r2SCAN and r2SCAN+rVV10 gives elemental selenium (Se) in C2221, No. 20 a refractive index n_a (E ∥ a) of 2.758, a n (E ∥ b) of 2.535 and an index of refraction for c-polarized light of 3.108. Experimentally, Se (P3121) has a refractive index of 2.79 (single crystal, at 1060 nm, in the basal plane, 293 K). Experimentally, Se (trigonal, P3121) has a refractive index of 3.608 (single crystal, at 1060 nm, along c, 296 K). r2SCAN predicts that Rb2TeSe2 in Cmc21, No. 36 has a refractive index n_a (E ∥ a) of 2.894, a n (E ∥ b) of 1.908 and an index of refraction for c-polarized light of 2.679. r2SCAN gives BiGeF5 in P1, No. 1 an index of refraction (polarization at polar angle 77° from z, azimuth −177° from x) of 1.693, an index of refraction (polarization at polar angle 16° from z, azimuth −34° from x) of 1.707 and an index of refraction (polarization at polar angle 81° from z, azimuth 90° from x) of 1.733. r2SCAN predicts that MgZnSi2P4 in I-4, No. 82 has a refractive index for light polarized perpendicular to the c axis of 2.931 and an index of refraction for c-polarized light of 2.949. r2SCAN gives KZn4Sb3O12 in R3, No. 146 a refractive index for light polarized perpendicular to the c axis of 1.928 and an index of refraction for c-polarized light of 1.944. r2SCAN and r2SCAN+rVV10 gives MgHgCd2S4 in I-42m a refractive index for light polarized perpendicular to the c axis of 2.339 and an index of refraction for c-polarized light of 2.348. r2SCAN and r2SCAN+rVV10 predicts that ScInS3 (scandium indium sulfide) in Cmc21, No. 36 has a refractive index n_a (E ∥ a) of 2.563, a n (E ∥ b) of 2.244 and an index of refraction for c-polarized light of 2.637. r2SCAN predicts that SrLa3MgAlO8 in Amm2, No. 38 has a refractive index n_a (E ∥ a) of 2.045, a n (E ∥ b) of 2.037 and an index of refraction for c-polarized light of 2.102. r2SCAN gives BaPdTeO6 in P312 a refractive index for light polarized perpendicular to the c axis of 2.235 and an index of refraction for c-polarized light of 1.808. r2SCAN gives BaMo2O5(SeO3)2 in Cmc21, No. 36 a refractive index n_a (E ∥ a) of 2.042, a n (E ∥ b) of 1.847 and an index of refraction for c-polarized light of 1.897. r2SCAN predicts that WMo2S6 (tungsten molybdenum sulfide) in P-6m2, No. 187 has a refractive index for light polarized perpendicular to the c axis of 3.709 and an index of refraction for c-polarized light of 2.225. r2SCAN gives InAlSeS2 in Cmc21, No. 36 a refractive index n_a (E ∥ a) of 2.488, a n (E ∥ b) of 2.282 and an index of refraction for c-polarized light of 2.496.